[HSE06] interstitial H near the a-Al2O3/a-SiO2 interface, 1.5 Å from interface 2 in a-SiO2, bonded to 1 O for q = +1 and to 1 Al for q = -1 (remark: one site in one model; this method missed its lab check): E_t − E_v (+1/-1), a-Al2O3 = 4.01 eV, trap depth below the conduction band of amorphous Al2O3, +1/-1 transition = 1.43 eV, E_t − E_v (+1/-1), a-SiO2 = 4.49 eV, trap depth below the conduction band of amorphous SiO2, +1/-1 transition = 2.98 eV